We ran DFT-HSE06 on a pair made of a substitutional Sb impurity at the Sn site and a Sn vacancy in cassiterite (O2Sn) (charge -2, spin 1/2, about C1 symmetry, nucleus: Sn with 6 O at 2.06 to 2.07 Å, 3.56 Å from the atom with the most spin) (remark: not fully relaxed; the isotropic part lacks core polarization) and found that its isotropic ¹¹⁹Sn hyperfine coupling constant A_iso is 23.2 MHz and its ¹¹⁹Sn dipolar hyperfine coupling T (A∥ = a_iso + 2T) is -0.86 MHz.